Simulation summary

The gallium-vacancy pair (GaSi–VSi) in elemental silicon (Si) (charge -1, spin 1, about C3v symmetry, nucleus: Si with 4 Si at 2.36 to 2.37 Å, 3.97 Å from the atom with the most spin, mean of 6 alike) was studied in DD-PBE0 on HSE06 geometries, where its atomic spin population (Voronoi partitioning) equals 0.031 electrons.

Within HSE06 hybrid DFT, phosphorus incorporated on the silicon sublattice (PSi) in β-trisilicon tetranitride (charge 0, spin 1/2, about C1 symmetry, nucleus: Si with 4 N at 1.73 to 1.79 Å, 2.59 Å from the atom with the most spin) (remark: this charge is never the stable one) is found to have an atomic spin population (Voronoi partitioning) of 0.112 electrons, a p contribution to the site's PAW-sphere spin magnetisation of 0.019 electrons and a d contribution to the site's PAW-sphere spin magnetisation of 0.022 electrons.

Carbon incorporated on the oxygen sublattice (CO) in baddeleyite-type hafnium(IV) oxide (charge +3, spin 1/2, on the O site with 3 Hf at a mean 2.08 Å, about C1 symmetry, nucleus: C with 2 O at 1.38 to 1.40 Å and 3 Hf at 2.31 to 2.63 Å, part of the defect and with the most spin) was studied in r²SCAN on HSE06 geometries, where its atomic spin population (Voronoi partitioning) equals 0.542 electrons.

Copper incorporated on the silicon sublattice (CuSi) in low quartz (silicon(IV) oxide) (charge -2, spin 1/2, about C2 symmetry, nucleus: Si with 4 O at 1.56 to 1.65 Å, 3.12 Å from the atom with the most spin, mean of 2 alike) was studied in HSE06 hybrid DFT, where its atomic spin population (Voronoi partitioning) equals 0.003 electrons, its p contribution to the site's PAW-sphere spin magnetisation equals 0.001 electrons and its d contribution to the site's PAW-sphere spin magnetisation equals 0.001 electrons.

The boron-oxygen pair (BSi–OC) in 4H-carborundum (4H polytype, charge 0, spin 1/2, on the hexagonal site of C and the quasi-cubic site of Si, about Cs symmetry, nucleus: Si with 4 C at 1.88 to 1.90 Å, 2.64 Å from the atom with the most spin, mean of 2 alike) was studied in DD-PBE0 on HSE06 geometries, where its atomic spin population (Voronoi partitioning) equals 0.034 electrons.

An aluminum self-interstitial (Al_i) in aluminium nitride (AlN) (charge +2, spin 1/2, about C3v symmetry, nucleus: N with 4 Al at 1.88 to 1.90 Å, 2.71 Å from the atom with the most spin, mean of 3 alike) was studied in r²SCAN on HSE06 geometries (remark: this charge is never the stable one), where its atomic spin population (Voronoi partitioning) equals 0.085 electrons.